At the PET-OMat-S (machine-learned potential) level, the (101) face of NaInTe2 (I4/mcm, tetragonal) (10.8 Å thick film) shows a surface energy of 0.31 J/m². In experiments on SnO (P4/nmm), the band gap is 0.7 eV. At the LDA level, alpha-tin monoxide (remark: doubtful: so small a gap may close between the k-points) shows a calculated band gap Eg of 0.03 eV. According to LDA, Co4AlFe3 (Im-3m) has a volume per atom of 10.7 Å^3/atom. According to MACE-MPA-0 (machine-learned potential), the (100) face of RuNbO4 (Cmmm, orthorhombic) (6.5 Å thick film) has a surface energy of 0.87 J/m².